Calculations on ZrCuSbO₅ in Cmc2₁, #36 with r2SCAN+rVV10 yield a net magnetization of 0.00 μB/atom. With DFT-r2SCAN, we obtain for Y₅N₄ in R-3m, #166 a max. atomic moment of 0.23 Bohr magnetons, a magnetization of 0.00 T and an unsigned degree of spin polarisation at E_F of 0.00 %. Calculations on the (10-10) face of ordered Mg₀.₅Zn₀.₅O in P3m1, #156 with DFT-r2SCAN yield a surface energy σ of 1.31 J/m². Calculations on Ni₃MgLi₁₄N₆ in P31m, #157 with DFT-r2SCAN yield a bulk elastic modulus of 61 GPa. Calculations on strontium digermanide in P6₃/mmc, #194 with r2SCAN+rVV10 yield an E_form of -0.50 eV per atom. Calculations on SnCu₃Li₇Na₄Te₉ in C222₁, #20 with HSEsol yield a crystallographic density D_x of 4.56 g/cm^3 and a signed distance to the hull of all other phases (positive above) of 46 meV per atom. With DFT-r2SCAN, we obtain for the (10-17) surface of Th4Ir7Cu in R-3m a surface energy σ of 1.78 J/m². Calculations on AgTaBa in Cmmm, #65 with DFT-r2SCAN yield an E_form of -0.09 eV per atom.